According to rev-vdW-DF2, an ordered monolayer of the alcohol C10H5F17O (R-OH → RO* + ½ H2, R = 1H,1H,2H,2H-perfluorodecyl) on (0001) face of bare ruthenium (packing density 2.27 molecules/nm², 1 per supercell) (remark: this kind of calculation missed its lab check) has a monolayer height, measured from the uncoated surface's highest atom to the molecules' highest atom with H omitted of 10.6 angstrom.
At the transition-state theory with Eckart tunneling on ωB97M-V//ωB97X-D3(BJ) level, the gas-phase protolysis RuClF4 + HCl → RuCl2F3 + HF (remark: this method missed its lab check on rates; overstated, as the saddle lies below the reactants) shows a log₁₀ of the rate coefficient in cm³ molecule⁻¹ s⁻¹ at 100 °C in the high-pressure limit of -9.9, a log₁₀ of the rate coefficient in cm³ molecule⁻¹ s⁻¹ at 200 °C in the high-pressure limit of -10.4, a log₁₀ of the rate coefficient in cm³ molecule⁻¹ s⁻¹ at 300 °C in the high-pressure limit of -10.9 and a log₁₀ of the rate coefficient in cm³ molecule⁻¹ s⁻¹ at 400 °C in the high-pressure limit of -11.1.
At the r2SCAN + T-matrix level, Ga on Al's site in α-Al2O3 [R-3c] (neutral) (remark: not checked against measurements) shows a lowest resonance frequency of phonon scattering from scattering phase shifts, sharp and broad resonances alike of 6.0 THz.
At the optB88-vdW//rev-vdW-DF2 level, the surface reaction SiH3CH3(a) → CH3(a) + SiH3(a) on Si-terminated NiSi2(111) with Cl preadsorbed at 9.5 atoms nm⁻² (A = 1.15 nm²) (remark: not checked against measurements; the surface itself rearranges; the layer rearranges into a higher form than its reference, and a lower one may exist) shows a ΔE of reaction with adsorbates at infinite separation of 1.10 eV.
According to r2SCAN meta-GGA, Ca on Ga's site next to Si on Ga's site in wurtzite GaN [P63mc] (net spin 1 μB at charge +1 and 0 μB at charge 0) (remark: one charge would lose its carrier to a band; this method missed its lab check) has a (1+/0) defect level above the top of the valence band of -0.12 eV and a (1+/0) defect level below the bottom of the conduction band of 2.48 eV.
According to transition-state theory on HSE06-D3(BJ)//r2SCAN+rVV10, the reaction O-H* + O-HfCl3* → (O)2HfCl2* + HCl (later ligand exchange; following O-H* + HfCl4 → O-HfCl3* + HCl; the grafted Hf is bonded to one O and one OH of the surface) on amorphous HfO2 with 6.7 OH per nm² (1.19 nm² cell) (remark: r2SCAN+rVV10 missed its lab check on barriers; a higher saddle may lie on the way; may be largely strain; one patch of a glass that a learned potential made; the products lie above the transition state) has a log10 k (k in s⁻¹) at 100 °C of 0.8, a log10 k (k in s⁻¹) at 200 °C of 3.2, a log10 k (k in s⁻¹) at 300 °C of 4.7 and a log10 k (k in s⁻¹) at 400 °C of 5.8.
According to DFT (PBEsol), polar Pca2₁ Hf0.5Zr0.5O2 with cation-site fractions of 9.38% La and 9.38% V (stress-free, one Hf13Zr13La3V3O64 SQS, monodomain, 1 = long axis, 3 = polarization direction with fluorite as the nonpolar reference) (remark: not checked against measurements; the polar phase is strongly distorted) has a stiffness matrix element C44 of 55 GPa, a stiffness matrix element C55 of 23 GPa and a stiffness matrix element C66 of 57 GPa.
According to RPBE//r2SCAN+rVV10, the reaction SiH3(NiPr2) → SiH3* + NiPr2* (dissociative adsorption) on adsorbate-free Co(0001) (surface supercell of 0.84 nm²) (remark: not checked against measurements; crowded by its periodic images) has an E(product) − E(separated reactants) of 0.21 eV.
At the r2SCAN+rVV10 level, the reaction O-H* + SiMe3(NMe2) → O-SiMe3* + HNMe2 (first ligand exchange) on amorphous SiO2 with 4.1 OH per nm² (1.45 nm² cell) (remark: this method missed its lab check on barriers; a barrierless path may exist; a higher saddle may lie on the way; one patch of a glass that a learned potential made; the saddle covers only a later part of the step; the saddle covers only part of the step) shows an energy barrier of the reverse surface reaction, from adsorbed products of 0.86 eV.
At the r2SCAN + T-matrix and Boltzmann transport level, Pd on Zn's site in wurtzite ZnO [P63mc] (charge +1, 3 unpaired electrons, no free-carrier scattering, 1e20 defects/cm³) (remark: this method missed its lab check on dopants that give free carriers; the defect's scattering is probably a little low; leaves out scattering by the defect's spin or reorientation) shows a mean phonon-defect scattering rate τ⁻¹ at 1.5 THz from the force-constant perturbation VK alone of 2.7 ns⁻¹, a mean phonon-defect scattering rate τ⁻¹ at 2 THz from the force-constant perturbation VK alone of 19 ns⁻¹, a mean phonon-defect scattering rate τ⁻¹ at 3 THz from the force-constant perturbation VK alone of 39 ns⁻¹ and a mean phonon-defect scattering rate τ⁻¹ at 4 THz from the force-constant perturbation VK alone of 33 ns⁻¹.
According to rev-vdW-DF2, CCHCH2CHCCHCHC adsorbed on the Pt (111) facet has a minimum adsorbate–surface C–Pt distance of 1.95 angstrom and a maximum C–C bond distance in the adsorbate of 1.53 angstrom.
According to RPBE//rev-vdW-DF2, deposition of solid W from gaseous WF6 and CH3CH2OH by WF6 + 3 CH3CH2OH → W + 3 CH3CHO + 6 HF, with all other species gaseous (remark: this method missed its lab check, putting depositions too far uphill) has a reaction energy without zero-point or thermal corrections of 4.80 eV, a reaction free energy ΔG(T = 200 °C, pi = 1 bar for each gas) of 0.87 eV, a reaction free energy ΔG(T = 300 °C, pi = 1 bar for each gas) of 0.14 eV and a reaction free energy ΔG(T = 400 °C, pi = 1 bar for each gas) of -0.59 eV.
At the one-shot HSE06 on r2SCAN+rVV10 orbitals and geometries level, a free-standing (-111) film of 6 cation layers cut from monoclinic (P21/c) Hf0.5Zr0.5O2 (Hf and Zr in alternate planes, with 2 H2O taken up on each face, doped with 1 Ge for Hf per 44 Å² cell, dopants in the outermost cation layer at the face with the higher vacuum level before doping) (remark: not checked against measurements; includes a lasting rearrangement of the host) shows an E_sol (from rutile GeO2, releasing m-HfO2) of 0.463 eV per Ge.
According to optB88-vdW//rev-vdW-DF2, the reaction MoCp(CO)2(NO)* → MoCp(CO)(NO)* + CO* on Mo(110) precovered with 6.8 O per nm² (1.75 nm² cell) (remark: the same calculation in rev-vdW-DF2 missed its lab check on clean surfaces' barriers; the barrier may be too high, as the path starts above the reactants' lowest state) has an apparent activation barrier, referenced to the gas-phase reactant of -4.25 eV and a transition-state energy relative to that on the clean surface, both referenced to the gas phase of 1.17 eV.
According to a mean-field microkinetic model on optB88-vdW//rev-vdW-DF2 (worse than guessing on published processes), thermal ALD of Ni on Ni(111) from NiCl2, then CH3CH2OH (doses: 10 Pa for 2 s then 100 Pa for 10 s, with 5 s purges) (remark: this model missed its lab check; growth may be false or begin too cold, as the functionals may put it too far downhill; no growth of Ni) has a net areal density of Ni atoms added per cycle at 100 °C of 0.00 atoms/nm² and a net areal density of Ni atoms added per cycle at 300 °C of 0.029 atoms/nm².
At the level of a mean-field microkinetic model on RPBE//rev-vdW-DF2 (worse than guessing on published processes), copper thermal ALD on Cu(111), metal precursor [CuCl]3, second reactant NH3, third reactant H2 (doses: 10 Pa for 2 s then 100 Pa for 10 s then 100 Pa for 10 s, with 5 s purges) (remark: this model missed its lab check; growth may be false or begin too cold, as the functionals may put it too far downhill; self-limited growth) shows a net areal density of Cu atoms added per cycle at 300 °C of 2.2 atoms/nm².
At the r2SCAN meta-GGA level, an In atom (bonded to 6 O at 2.08 to 2.27 Å) in In2O3 (amorphous) (defect-free, melt-quenched sample 5) (remark: such values missed their lab check, which had only other elements; a learned potential made the glass) shows a ¹¹⁵In quadrupole coupling C_Q (eQV_zz/h) of -189 MHz and a quadrupolar asymmetry of 0.47.
According to DD-r2SCAN + one-dimensional multiphonon theory with HSE06 coupling, Si_Ga–N_O in monoclinic indium gallium zinc oxide [P2/m] (cation-ordered structure, O site coordinated by 2 Ga + 2 Zn (mean distance 2.03 Å), total magnetic moment 1 μB for q = +1 and 0 μB for q = 0) (remark: such values missed their lab check badly, and real capture can be far faster) has an electron capture cross section by direct multiphonon emission at 300 K for the defect in charge state +1 of 2.7e-15 cm² and a hole capture cross section by direct multiphonon emission at 300 K for the defect in charge state 0 of 2.1e-17 cm².
At the RPBE on rescaled r2SCAN geometries level, interstitial S in Ti [P63/mmc] (under 1 bar each of H2S and H2, if no compound forms) (remark: not checked against measurements; beyond the dilute limit, so only a formal value) shows a log₁₀ ceq (dissolved S atoms per host atom, T = 100 °C) of 15.3, a log₁₀ ceq (dissolved S atoms per host atom, T = 400 °C) of 7.2 and a log₁₀ ceq (dissolved S atoms per host atom, T = 800 °C) of 3.6.
According to binary-encounter-Bethe (BEB) theory on Hartree-Fock orbitals with an ωB97M-V threshold, gaseous AsH(NEtMe)2 (name: bis(ethylmethylamino)arsine) (remark: not checked against measurements) has a k_ion (Maxwellian electrons, kBT = 2 eV) of 7.9e-16 m³/s, a k_ion (Maxwellian electrons, kBT = 3 eV) of 5.4e-15 m³/s, a k_ion (Maxwellian electrons, kBT = 5 eV) of 3.2e-14 m³/s and a k_ion (Maxwellian electrons, kBT = 10 eV) of 1.7e-13 m³/s.
According to HSE06 ΔSCF on r2SCAN+rVV10 geometries, a surface Ga atom (bonded to 4 O, and to O of the adsorbate; 1.9 Å below the adsorbate-free surface's top heavy atom) beside reacted atomic O (turned into HO2 (with OH from the slab, on Ga)) on hydroxylated β-Ga2O3(010), with 5.8 terminal OH and 5.8 bridging OH per nm² (coverage 0.73 per nm²) (remark: its lab check passed, but had no case like this; its calibration, in a metal, may not carry over; other products may be lower) has an EB(Ga 2p3/2) (adsorbate-free surface E_vac = 0, calibrated to one experimental line) of 1122.77 eV.
According to rev-vdW-DF2, the dissociation of adsorbed N2O into adsorbed NO and N on O-precovered Ir(111) (9.7 O atoms per nm²) (A = 1.03 nm²) (remark: the layer rearranges into a higher form than its reference, and a lower one may exist; the search may have missed a lower arrangement of the layer) has a breaking N–N bond length in the transition state of 1.83 angstrom, an absolute value of the transition-state imaginary frequency, frozen slab of 24 cm-1, a Q_ads^TS (Bader, net) of -0.46 e and an E_ZPE(TS) − E_ZPE(IS) of -0.05 eV.
According to TASK, interstitial-type O defect near the boundary of a SiO2 layer on Si3N4 (1.4 Å from interface 2 in a-Si3N4, bonded to 2 Si for q = +2 and to 2 Si for q = -2) (remark: one site in one model; the glass itself may hold the carrier; includes a wider rearrangement of the stack; its depth differs with its charge; the same calculation in HSE06 missed its lab check) has an ε(+1/0) − E_VBM, a-Si3N4 of 0.64 eV.
According to r2SCAN meta-GGA, an O atom (bonded to 1 In, 1 Ga and 1 Zn; 2.18 Å from the defect) at interstitial H (charge +1; as a hydroxyl; nearest metals Zn at 2.5 Å, In at 2.7 Å, Zn at 2.7 Å, In at 2.8 Å and Ga at 3.1 Å) in amorphous indium gallium zinc oxide with an atomic ratio of In:Ga:Zn = 2:3:1 (remark: such values missed their lab check; a learned potential made the glass; includes a lasting rearrangement of the glass) has a C_Q(¹⁷O) of 5.47 MHz and a quadrupolar asymmetry of 0.44.
At the r2SCAN meta-GGA level, a single interstitial Rh atom in a-CaMgSi2O6 (q = -1, midgap Fermi level, mean over the most stable site in each supercell) (remark: not checked against measurements; a learned potential made the glass) shows a solution energy referenced to bulk Rh of 3.42 eV and an insertion energy relative to an isolated Rh atom of -1.99 eV.
At the HSE06 hybrid DFT level, Co_Hf in tetragonal hafnium(IV) silicate [I41/amd] (charge -2, spin 3/2, about Cs symmetry, nucleus: Hf with 8 O at 2.04 to 2.33 Å, 3.5 Å from the atom with the most spin) (remark: hardly checked against measurements for such a metal; the isotropic part lacks core polarization) shows an isotropic hyperfine coupling constant of ¹⁷⁷Hf of -0.73 MHz and a ¹⁷⁷Hf dipolar HFC A_dip (A∥ = A_iso + 2A_dip) of 0.07 MHz.
According to DD-RSH-CAM, Na_i in 2H-molybdenum(IV) telluride [P63/mmc] (remark: a lower state may be missing; a less sure level; this method missed its lab check) has a (1+/0) defect level above the top of the valence band of 1.02 eV and a (1+/0) defect level below the bottom of the conduction band of 0.12 eV.
At the PBE0-D3(BJ)//ωB97X-D3(BJ) level, the gas-phase ion-pair formation e⁻ + MgCp(iPr) → Mg(iPr)⁺ + Cp⁻ + e⁻ (remark: not checked against measurements) shows a 0 K thermochemical limit for the reaction of 8.05 eV.
At the r2SCAN on HSE06 geometries level, Ni_Sn in tetragonal rutile tin(IV) oxide (charge -2, spin 1, about D2h symmetry, nucleus: Ni with 6 O at 2.08 to 2.09 Å, part of the defect and with the most spin) (remark: transition-metal guests' couplings missed their lab check; much of the isotropic part may be the PAW potential's error; the orbital term is left out, and may be large) shows a ⁶¹Ni isotropic hyperfine coupling constant a_iso of 64.2 MHz.
At the ωB97X-D3(BJ) level, the complex of Ta(CH3)3Cl2 with atomic fluorine that precedes the gas-phase abstraction yielding Ta(CH2)(CH3)2Cl2 and HF (spin doublet) shows an entropy difference ΔS vs. free reactants (298 K, 1 bar) of -112.1 J/(mol K), a r(Ta–F) for the extra bond linking the two reactants of 1.88 angstrom, a Ta-F Mayer bond order (extra bond between the reactants) of 1.04, a sum of Hirshfeld atomic charges Σq over the fragment from reactant 1 of 0.22 e and a net spin population on the first reactant fragment of 0.99.
At the r2SCAN on HSE06 geometries level, Al_Y–Al_Y in cubic yttrium sesquioxide [Ia-3] (charge +1, spin 1/2, on the Y site with 6 O at a mean 2.28 Å and the Y site with 6 O at a mean 2.28 Å, about C1 symmetry, nucleus: Y with 6 O at 2.24 to 2.34 Å, 3.83 Å from the atom with the most spin) (remark: a lower, rearranged state exists; the isotropic part lacks core polarization) shows an isotropic HFCC of ⁸⁹Y of 1.28 MHz and a ⁸⁹Y uniaxial hyperfine constant (A∥ − a_iso)/2 of 0.03 MHz.
At the RPBE on r2SCAN geometries level, Sn_Ta in trigonal ditantalum carbide [P-3m1] (rich limits from the elemental reference phases or the onset of spontaneous vacancy formation, neglecting secondary compound phases) (remark: not checked against measurements) shows a heat of solution of bulk tin at the Ta-rich limit of 3.37 eV and a heat of solution of bulk tin at the C-rich limit of 2.38 eV.